When Lu2Mn3NiSn4 (C222, #21) is calculated with r2SCAN (remark: doubtful), the volume per atom is 21.1 Å^3/atom.
When HfAl2Mn3 (P4/mmm, #123) (+5.4% shear deformation between [100] and [001]) is calculated with PBEsol+SOC, the N(E) within ~0.2 eV of E_F is 1.067 states/eV per atom, the maximum spin magnetic moment on a single atom is 2.726 μ_B and the largest absolute orbital contribution to an atom's magnetic moment is 0.033 μ_B.
We ran PBEsol on SrAuZn2Sn (Imm2, #44) and found that its bulk modulus B_0 is 65 GPa.
When NaIF6 (R-3, #148) is calculated with SevenNet-0 (machine-learned potential) (remark: doubtful: it relaxed to a cell whose proportions differ from the given one's by over 8%), the ΔH_f is -1.80 eV per atom.
We ran r²SCAN+rVV10 on LaSi2TaO8 (I-4, #82) (remark: doubtful) and found that its CBM effective mass is 4.15 m₀.
When LaAu2Ge2 (I4/mmm, #139) is calculated with MS0, the N(E) within ~0.2 eV of E_F is 0.279 states/eV per atom.
We ran LDA on Hf3Se2 (I4/mmm, #139) (ε_[110] = +1%, uniaxial) and found that its computed electronic band gap is 0.00 eV.
When MgGaAlSeS2Te (P1, #1) ((001) in-plane biaxial strain of -0.8%) is calculated with HSE12, the computed minimum direct band gap is 3.341 eV, the strain energy per atom is 0.491 meV per atom and the mean biaxial stress (tension positive) is -0.387 GPa.